AgIn2 in P4/mmm | PBEsol | phonon resistivity ρ_ph perpendicular to c at room temperature: 9.726 micro-ohm cm | ρ_ph(300 K) along c: 10.65 micro-ohm cm | e-ph coupling constant: 0.452 | electronic MFP λ_e (T = 300 K): 11.73 nm